DFT results

At the MEAM (force field) level, 2H-silicon carbide in P6$_3$mc, hexagonal (started as wurtzite) shows an energy per atom referenced to the R3m structure of -378.6 meV atom⁻¹.